Calculated properties

HSE06 run on InSb-I(110), 13.8 Å thick finished: electron affinity (EA) = 3.79 eV; vs expt.: electron affinity = 4.59 eV (single crystal, (110) face, photoelectric threshold minus gap)
PBE run on GeSi2N4 [P2_1/m], neutral Si(Ge) defect, supercell size: 28 atoms finished: computed widest DOS gap near the Fermi level E_F = 3.766 eV, computed E_LUMO − E_HOMO = 3.766 eV
PBEsol+D3(BJ) run on AgCu2Sn(100) [Ama2], 6.7 Å thick finished: work function φ = 4.59 eV
r2SCAN+D3(BJ) run on Bi2Sb2SeSTe4, neutral V(Te) defect (site 2 of 4) in a sheet, supercell size: 20 atoms finished: computed E_LUMO − E_HOMO = 0.000 eV
PBE run on ordered Si0.5Ge0.375Sn0.125 [P1], neutral V(Si) defect (next to 1 Ge, 1 Si and 2 Sn), supercell size: 32 atoms finished: computed E_LUMO − E_HOMO = 0.000 eV
PBE+D3(BJ) run on AlBNP [P-6m2], Ti(Al) defect, (0001) biaxial strain ε_∥ = +1.5% (ordered-cell indexing), 25% Ti (remark: doubtful) finished: net μ_spin per cell = 0.146 μ_B, maximum atom-resolved spin moment = 0.013 μ_B
PBEsol run on 2H-SiC(10-10) [P6_3mc], H-passivated thin film, t = 16.1 Å finished: electron affinity (EA) = 2.50 eV
PBE run on Ag4In2SnSb [Pmm2], neutral Sb-on-Sn antisite, 32-atom cell, from the pure elements finished: E_f = 0.11 eV